Computed values

We ran r²SCAN on Hf2Zr2CrN5 (Immm) (no spin) and found that its mean atomic volume is 11.3 Å3/atom.
We ran PET-OMat-S (machine-learned potential) on TaGeW₂Si₂ (Amm2) and found that its mean atomic volume is 15.3 Å3/atom.